{"compound": "bare Cu(111) surface relative to amorphous SiO2 with 4.1 OH nm⁻²", "system": "initial uptake of HfCl4 after the inhibitor bis(dimethylamino)dimethylsilane (100 Pa; a full layer wherever it stays), precursor partial pressure 10 Pa", "method": "transition-state theory on optB88-vdW//r2SCAN+rVV10 (no better than guessing on published processes)", "remark": "r2SCAN+rVV10 missed its lab check on sticking probabilities; first steps on ideal surfaces, not a film's selectivity; one patch of a glass that a learned potential made; the limits are for a further step that takes 1 s or no time; the slab has a lower form; this approach missed its lab check on selectivity; uptake on SiO2 is rough", "lower bound on the base-10 logarithm of the uptake rate on Cu(111) relative to SiO2 at 150 °C": -8.0, "lower bound on the base-10 logarithm of the uptake rate on Cu(111) relative to SiO2 at 250 °C": -9.2, "lower bound on the base-10 logarithm of the uptake rate on Cu(111) relative to SiO2 at 350 °C": -9.7, "upper bound for the uptake rate on Cu(111) relative to that on SiO2, as log10, at 150 °C": 0.0, "upper bound for the uptake rate on Cu(111) relative to that on SiO2, as log10, at 250 °C": 0.4, "upper bound for the uptake rate on Cu(111) relative to that on SiO2, as log10, at 350 °C": 0.9}